At the DFT-r2SCAN level, germanium replacing silicon at the interface between TiN(001) and Si(001) (incorporated dose: 1.35x10^14 at/cm2) (remark: an idealized interface; this method failed its lab check) shows an energy relative to the main interface site (in place of Si, in the interior of Si) of 0.16 eV, an energy relative to the main interface site (in place of Si, in the seventh atomic layer of Si) of 0.16 eV, an energy relative to the main interface site (in place of Si, in the third atomic layer of Si) of 0.10 eV, an energy relative to the main interface site (in place of Si, in the second atomic layer of Si) of 0.09 eV and an energy relative to the main interface site (in place of Si, in the first atomic layer of Si) of 0.00 eV.
At the r²SCAN+rVV10 with HSE06 band edges level, CaAl<sub>4</sub>O<sub>7</sub>(100) on Ba<sub>2</sub>ZnO<sub>3</sub>(001) shows a valence offset (film less substrate) of -1.20 eV and a conduction offset (film less substrate) of 0.21 eV.
At the DFT-r2SCAN level, the Mo<sub>5</sub>Si<sub>3</sub>/CdTe(001) metal-semiconductor junction shows an interface energy of 1.58 J/m².
At the r²SCAN+rVV10 level, RuGe(110) with a ScPt(110) overlayer (remark: this method failed a lab check: work of separation) shows a work of separation of 3.39 J/m².
At the r²SCAN with HSE06 band edges level, the YGa/AlGaN<sub>2</sub>(000-1) metal-semiconductor junction (remark: this method failed its lab check) shows an electron barrier of 1.67 eV and a hole barrier of 2.51 eV.
According to DFT-r2SCAN, the LaRu<sub>2</sub>/ZnS(110) metal-semiconductor junction has an interface energy of -1.85 J/m².
At the DFT-r2SCAN level, Y5Si3 on Si(111), with segregated C shows an interface energy of 0.33 J/m².
According to a dielectric-dependent hybrid+SOC, the BaSn<sub>0.5</sub>Ti<sub>0.5</sub>O<sub>3</sub>/Y<sub>0.5</sub>Bi<sub>0.5</sub>ScO<sub>3</sub> interface, strained to Y<sub>0.5</sub>Bi<sub>0.5</sub>ScO<sub>3</sub> (001) (remark: this method failed a lab check: barrier for electrons) has an electron barrier from the first layer into the second of 0.583 eV.
According to r²SCAN+rVV10, NiTiO<sub>3</sub>(0001) with a HoHg(111) overlayer (remark: this method failed a lab check: work of separation) has a work of separation of 3.79 J/m².
According to r²SCAN with HSE06 band edges, the V<sub>5</sub>Si<sub>3</sub>/Si(110) metal-semiconductor junction, with segregated B (remark: this method failed its lab check) has an electron barrier of 0.53 eV and a hole barrier of 0.59 eV.
According to r²SCAN+rVV10, Al(111) with a Ca(OH)<sub>2</sub>(0001) overlayer (remark: this method missed its lab check) has a static permittivity of the film's bulk crystal along the normal of 4.34 and an electronic permittivity of the film's bulk crystal along the normal of 2.49.
At the DFT-r2SCAN level, Si(001)/WSi<sub>2</sub>(110) heterointerface with Sb atoms occupying Si sites (incorporated dose: 0.56x10^14 at/cm2) (remark: a nearly equal site gives another shift; the reference site may not be converged; an idealized interface; this method failed its lab check) shows a segregation energy (from the interior of Si) of -0.78 eV and a segregation energy (from the interior of WSi2) of -2.45 eV.
According to dielectric-dependent PBE0, the a-Zn<sub>0.9</sub>Ga<sub>0.1</sub>O<sub>1.05</sub>–4H-SiC interface (remark: a learned potential made the glass) has a calculated insulator gap of 2.984 eV.
At the r²SCAN+rVV10 level, FeAl<sub>3</sub>Si<sub>2</sub>(110) with a TiRe(110) overlayer shows a work of separation of 4.14 J/m², a shortest distance across of 2.41 Å and a contact potential of 0.20 eV.
At the r²SCAN+rVV10 level, Pn-3m SiC2N4(111), distorted by relaxation, on P63/mmc Ru(0001) (remark: this method missed its lab check) shows an electronic permittivity of the film's bulk crystal along the normal of 2.49.
At the r²SCAN+rVV10 with HSE06 band edges level, LaNbO<sub>4</sub>(22-1) on YF<sub>3</sub>(101) shows a valence offset (film less substrate) of 2.94 eV and a conduction offset (film less substrate) of -2.11 eV.
According to DFT-HSE06, F_i at the C49-TiSi<sub>2</sub>(010)/Si(001) interface (incorporated dose: 1.69x10^14 at/cm2) (remark: another sort of site lies lower; this method puts another site lower; a lone dopant may differ; an idealized interface; the same calculation in r2SCAN failed its lab check) has a shift of the electron barrier (doped less clean) of 0.07 eV.
According to r²SCAN+rVV10 with HSE06 band edges, Rh(001)/anatase-structured TiO<sub>2</sub>(001) has an electron barrier of 0.65 eV. When Rh on TiO2 (rutile) is measured, the Schottky barrier for electrons is 0.6 eV (n-type, in air).
According to r²SCAN+rVV10, Rh(001)/TiO2-terminated BaTiO<sub>3</sub>(001) (remark: this method failed a lab check: a work of adhesion's change between two substrates) has a work of separation of 1.98 J/m², a work of adhesion (at most twice the metal's surface energy) of 1.98 J/m² and a contact angle of 111 degrees.
According to r²SCAN+rVV10, Pb(001)/N-terminated Ta<sub>2</sub>N(−12−11) has a work of separation of 1.50 J/m², a work of adhesion (at most twice the metal's surface energy) of 0.93 J/m², a contact angle of 0 degrees and a spacing of 1.68 Å.
According to r²SCAN+rVV10, AgI(110) with a TiO<sub>2</sub>(110) (P4<sub>2</sub>/mnm) overlayer has a work of separation of 0.42 J/m², a shortest distance across of 2.39 Å and an interface dipole of -0.33 eV.
At the r²SCAN+rVV10 level, I4/mcm Ta2B(211) on R-3m NaScO2(10-11) (remark: this method failed a lab check: work of separation) shows a work of separation of 1.81 J/m².
According to r²SCAN+rVV10, SrMg<sub>2</sub>As<sub>2</sub>(0001) with a SiGe(110) overlayer has a work of separation of 0.92 J/m², a shortest distance across of 2.46 Å and an interface dipole of 1.51 eV.
According to r²SCAN+rVV10 with HSE06 band edges, RbN<sub>3</sub>(001) on CaCl<sub>2</sub>(010) has a valence offset (film less substrate) of 1.40 eV and a conduction offset (film less substrate) of -0.09 eV.
At the DFT-r2SCAN level, the Nb<sub>3</sub>Pt/Si(110) metal-semiconductor junction shows an interface energy of 0.32 J/m².
According to r²SCAN+rVV10, Bi(0001)/TaSi<sub>2</sub>(0001) has a work of separation of 1.21 J/m², a work of adhesion (at most twice the metal's surface energy) of 0.62 J/m², a contact angle of 0 degrees and a spacing of 2.67 Å.
At the r²SCAN+rVV10 with HSE06 band edges level, HfSiO<sub>4</sub>(101) on Li<sub>3</sub>Sb(110) shows a valence offset (film less substrate) of -5.11 eV and a conduction offset (film less substrate) of 1.16 eV.
According to dielectric-dependent PBE0, the a-Mg<sub>0.6</sub>P<sub>0.4</sub>O<sub>1.6</sub>–Si interface (remark: a learned potential made the glass; this method failed its lab check) has a calculated insulator gap of 8.398 eV.
According to r²SCAN+rVV10, Si<sub>2</sub>N<sub>2</sub>O(010) with a Cu<sub>3</sub>Al(100) overlayer has a shortest distance across of 1.84 Å and an interface dipole of -0.75 eV.
At the r²SCAN+rVV10 with HSE06 band edges level, Cmc21 Zn2PN3(100) on P-31m SrSb2O6(10-11) shows a valence offset (film less substrate) of 2.64 eV and a conduction offset (film less substrate) of 1.99 eV.
According to r²SCAN+rVV10, GeSb<sub>2</sub>Te<sub>4</sub>(0001) with a LaSeF(0001) overlayer has a work of separation of 0.24 J/m², a shortest distance across of 3.20 Å and an interface dipole of 0.02 eV.
At the DFT-r2SCAN level, crystalline ZrN on a-Al<sub>2</sub>O<sub>3</sub>, with 7 interfacial O atoms per nm² (remark: a learned potential made the glass; this method failed its lab check) shows an effective work function of 4.853 eV.